r²SCAN on r²SCAN+rVV10 geometries gives intact adsorbed OH on (111) surface of TiN with a full NH overlayer where the next nitrogen layer would lie (θ = 1.08 nm⁻²) (remark: an idealized termination; a bond of the surface opens) a work function with the adsorbate of 2.47 eV.